Simulation summary

Within HSE03, Mn₂SnF₆ (112̄0) (space group P3̄1m, trigonal) (8.3-Å-thick slab) is found to have a largest on-site spin moment of 4.426 μ_B. A neutral V_O center (next to 2 Ru) in Ba₃CaRu₂O₉ (space group P6₃/mmc, hexagonal) (30-atom host supercell) was studied in PBEsol (remark: not the ground state), where its largest on-site spin moment equals 0.909 μ_B. ScNiF₅ (space group C2/c, monoclinic) was studied in WC (remark: not the ground state), where its largest on-site spin moment equals 1.681 μ_B. A (111)-oriented film of K₂VBr₆ (film thickness ~12 Å, plane indexed on the ordered lattice, Cs replacing the outermost K atoms) was studied in HSE12s, where its largest on-site spin moment equals 1.102 μ_B. Rh₅PtNi₂ (space group I4/mmm, tetragonal) was studied in HSE12, where its largest on-site spin moment equals 1.413 μ_B. Rb₂NaCrCl₆ (space group Fm3̄m, cubic) was studied in vdW-DF-cx, where its largest on-site spin moment equals 2.899 μ_B. A neutral Si_Mn center (next to 11 Mn and 1 Si) in Mn₈Si (space group I4/mmm, tetragonal) (27-atom host supercell) was studied in r2SCAN (remark: doubtful: the cells may be in different spin or electronic states, so their differences needn't come from the stated change), where its largest on-site spin moment equals 2.638 μ_B. Within HSE06, Rb₂TiF₅ (space group Immm, orthorhombic) is found to have a largest on-site spin moment of 0.906 μ_B. Within r2SCAN, a (110)-oriented film of CrZn₄ (~13 Å thick ({210} of the parent cubic lattice)) (remark: doubtful: the result may have an error that comes from the set-up or the analysis) is found to have a largest on-site spin moment of 3.635 μ_B. The (100) surface of GdCuO3 (space group Pnma) (12.5 Å film) was studied in r2SCAN, where its largest on-site spin moment equals 6.932 μ_B. Within HSE03, ScTi₂VO₆ (space group R3, rhombohedral) (remark: doubtful) is found to have a largest on-site spin moment of 2.428 μ_B. Within PBEsol+U, Cs₄CdFeF₈ (space group Cmmm, orthorhombic) is found to have a largest on-site spin moment of 3.791 μ_B. Within N12, CuWO₄ (001) (space group P2₁/c, monoclinic) (5.3-Å-thick slab) (remark: not the ground state) is found to have a largest on-site spin moment of 0.552 μ_B. Rb2VSe5 (space group C2) was studied in GAM (remark: not the ground state), where its largest on-site spin moment equals 1.217 μ_B. Ag₂Cr₃TaS₈ (space group R3̄m, rhombohedral) was studied in r²SCAN+rVV10, where its largest on-site spin moment equals 2.918 μ_B. A (010)-oriented film of Cr₂O₃ (slab thickness of about 8 Å) was studied in r2SCAN (remark: not the ground state), where its largest on-site spin moment equals 2.919 μ_B.